LaNiHg (Cmcm, #63) by DFT-r2SCAN => formation enthalpy -0.4 eV per atom
Na2Cu5Si4O14 (P-1, #2) by r2SCAN+U => formation enthalpy -2.1 eV per atom